Compound; Symmetry; Functional; Bulk modulus K [GPa]
rhombohedral CaCoTiP₃O₁₂; R3c; r2SCAN+U; 135
monoclinic Al₂Zn₄Sr₃; C2/m; PBEsol; 42